First-principles data

PET-MAD-S 1.6+D3(BJ) (machine-learned potential) predicts that Zn2Si2PSbAs2 [C2] has a transverse acoustic velocity vT in polycrystalline form of 3.045 km/s and a Debye characteristic temperature from elastic data of 360.1 K.